Simulation summary

* trigonal ScAlZrSe$_5$ (space group P3m1): r²SCAN+rVV10 average volume per atom 25.0 A^3/atom
* orthorhombic MnRuSb$_2$ (space group Pnnm): r²SCAN+rVV10 formation energy per atom -0.20 eV atom⁻¹
* (100)-oriented cubic Ti$_4$Nb$_3$Sn surface (space group Im$\bar{3}$m): r2SCAN surface energy σ 2.03 J/m²
* NiTh4N4 (space group P4/nmm): r2SCAN mass per unit volume 11.48 g/cm³, E$_{compound}$ − E$_{competing}$ phases 71 meV atom⁻¹, atomization energy per atom 6.78 eV atom⁻¹, D(E$_F$) 0.35 per eV per atom
* tetragonal Mg$_5$Se$_3$ (space group I4/mmm): r²SCAN+rVV10 average volume per atom 21.9 A^3/atom
* orthorhombic BiPaCl$_8$ (space group Pnma): HSE06 calculated minimum direct band gap 3.62 eV
* orthorhombic Nb$_2$Mn$_4$Si$_5$ (space group Ibam): r2SCAN average volume per atom 13.2 A^3/atom
* tetragonal Cs$_2$AuSn (space group I$\bar{4}$2m): r2SCAN formation energy per atom -0.34 eV atom⁻¹
* (031)-oriented orthorhombic Li$_6$Nb$_4$Mn$_5$H$_{30}$ surface (space group Imm2): r2SCAN surface energy σ 0.78 J/m²
* orthorhombic Ba$_3$Sr$_6$La$_6$Al$_6$Re$_4$O$_{35}$ (space group Immm): r2SCAN shear modulus μ 90 GPa, modulus of elasticity 229 GPa
* trigonal Al$_5$C$_3$ (space group P31m), NSP calculation: r²SCAN+rVV10 calculated band-gap energy 0.17 eV
* orthorhombic BaPoO$_3$ (space group Imma): r²SCANh calculated band-gap energy 0.41 eV
* monoclinic Fe$_2$Ga$_2$VO$_8$ (space group Cm): r²SCAN+U shear modulus μ 72 GPa, modulus of elasticity 188 GPa
* cubic Fe$_4$Ru$_5$Rh$_3$Sn$_4$ (space group P$\bar{4}$3m): r2SCAN mass per unit volume 10.54 g/cm³, atomization energy per atom 5.20 eV atom⁻¹, D(E$_F$) 0.198 per eV per atom
* ScZrTa2Fe8 (space group P3m1): r2SCAN formation energy per atom -0.12 eV atom⁻¹
* (10$\bar{1}$2)-oriented trigonal MgAs$_2$O$_6$ surface (space group P$\bar{3}$1m): r²SCAN+rVV10 valence band maximum below the vacuum level 7.73 eV